DFT results

ZrLi2F6 (P-31m) | HSE | calculated band-gap energy 9.04 eV
Ta17PtLi18O36 (P3m1) | r²SCAN | formation energy -2.51 eV per atom
Mn2VGe (Fm-3m), (100) surface | r²SCAN+rVV10 | E_surf 1.76 J/m2
LiGe26Te27 (Fm-3m) | HSEsol | formation energy -0.08 eV per atom
ThAg2 (P6/mmm) | r²SCAN+rVV10 | calculated band-gap energy 0.00 eV
AlScCO (P63mc) | r²SCAN | volumetric mass density 3.58 g/cm^3 | signed distance to the hull of all other phases (positive above) -36 meV/atom | cohesion energy 6.45 eV per atom
La2Hg3O6 (R-3c) | HSE | calculated minimum vertical gap between the valence and conduction bands 3.97 eV
ZnCuBa2 (Amm2), (001) face | r²SCAN (remark: on the second side of (001), N next to Ba, H to Ba and Cu) | r²SCAN barrier height E_b for dissociative chemisorption of gaseous NH3 0.29 eV | r2SCAN NH3* dissociation barrier 0.80 eV | energy of the NH3 dissociation transition state with the r2SCAN functional 0.29 eV
Er5Ge3N (P63/mcm), (0001) face | r²SCAN | E_surf 1.38 J/m2
Ir2Mo (Pnma), (010) face | r²SCAN (remark: on (010), with the saddle 0.33 eV below the gas) | r²SCAN barrier height E_b for dissociative chemisorption of gaseous H2O 0.00 eV
KCuTe2 (P21/c) | HSE | calculated minimum vertical gap between the valence and conduction bands 1.58 eV
HfNiBi (F-43m) | r²SCAN | net spin moment 0.00 μB/atom
LaYO4 (Cm) | r²SCAN | volumetric mass density 5.71 g/cm^3 | signed distance to the hull of all other phases (positive above) 28 meV/atom | cohesion energy 6.39 eV per atom
ordered Ba0.5Ca0.5O (I41/amd), (001) face | r²SCAN (remark: perhaps lowered by a distortion) | E_surf 0.56 J/m2
PbCa2N2 (P42/mbc) | r²SCAN | atomic volume 17.9 Å³ per atom
DySbTe3 (R3m) | an optimally tuned hybrid (remark: 4f levels left out) | calculated band-gap energy 0.76 eV